Calculated properties

## reaction C2H2* → 2 CH* on Al/Cu-terminated θ-CuAl2(101)
r2SCAN+rVV10//rev-vdW-DF2 results
remark: the same calculation in rev-vdW-DF2 missed its lab check; the saddle has no imaginary mode on a rigid slab
forward barrier E$_a$,fwd, referenced to the adsorbed reactant: 1.73 eV
transition-state level on the energy profile, with the gas-phase reactant as zero: -0.52 eV